We ran r2SCAN on r2SCAN+rVV10 geometries on a Mo atom (bonded to 6 C, and to Mo of the surface) of intact adsorbed Mo(CO)6 on bare Mo(110) slab (surface coverage 0.89 nm⁻²) (remark: partly dissociated, with a bond stretched by over 18%) and found that its atoms-in-molecules (AIM) charge on Mo in the ground state is 1.20 e, its Bader charge on Mo in the core-hole state, including the charge of the hole is 0.84 e and its adsorbate's uptake of Bader electrons in response to core ionisation (overstates the charge transfer) is 0.98.